{"formula": "orthorhombic V₂Mn₂FeAl", "sg": "Cmcm", "xc": "PET-OMat-S (machine-learned potential)", "remark": "without LO-TO splitting", "highest optical phonon frequency at Γ [cm-1]": 498}
{"formula": "triclinic C₁₀H₈ClN₃", "sg": "P1̄", "xc": "r²SCAN+D3(BJ)", "remark": "without LO-TO splitting", "highest optical phonon frequency at Γ [cm-1]": 3248}
{"formula": "MgCd3Zn2Te6", "sg": "P3m1", "xc": "r²SCAN", "remark": "without LO-TO splitting", "highest optical phonon frequency at Γ [cm-1]": 278}
{"formula": "tetragonal Mg₃SeTe₂", "sg": "I4̄m2", "xc": "PET-MAD-S 1.6 (machine-learned potential)", "remark": "without LO-TO splitting", "highest optical phonon frequency at Γ [cm-1]": 305}
{"formula": "MnPdP", "sg": "P4/nmm", "xc": "MACE-MPA-0 (machine-learned potential)", "remark": "without LO-TO splitting", "highest optical phonon frequency at Γ [cm-1]": 373}
{"formula": "monoclinic PbCr₂O₅", "sg": "P2₁/m", "xc": "PBEsol", "remark": "not the ground state; without LO-TO splitting", "highest optical phonon frequency at Γ [cm-1]": 829}
{"formula": "TiAgGa", "sg": "P63/mmc", "xc": "PBEsol", "remark": "without LO-TO splitting", "highest optical phonon frequency at Γ [cm-1]": 236}
{"formula": "ZrTa2Fe3", "sg": "P4/mmm", "xc": "PBEsol", "remark": "without LO-TO splitting", "highest optical phonon frequency at Γ [cm-1]": 226}
{"formula": "trigonal GaAl₄BP₆", "sg": "P3m1", "xc": "PBEsol", "remark": "without LO-TO splitting", "highest optical phonon frequency at Γ [cm-1]": 717}
{"formula": "YTi2Al4", "sg": "I4/mmm", "xc": "MACE-MPA-0 (machine-learned potential)", "remark": "without LO-TO splitting", "highest optical phonon frequency at Γ [cm-1]": 280}
{"formula": "monoclinic CBr4", "sg": "C2/c", "case": "at 4 GPa", "xc": "HSE06+D3(BJ)", "remark": "without LO-TO splitting", "highest optical phonon frequency at Γ [cm-1]": 714}
{"formula": "Ta3Hf4", "sg": "I4/mmm", "xc": "r²SCAN", "remark": "without LO-TO splitting", "highest optical phonon frequency at Γ [cm-1]": 150}